Calculated properties

With r²SCAN, we obtain for LiAgHgSiSe3Te [P1, No. 1] a calculated Eg (direct) of 0.945 eV.
Calculations on LaFeGe3 [I4mm] (-2.25% biaxial strain in the (001) plane, other dimensions held) with HSE yield a calculated Eg of 0.00 eV.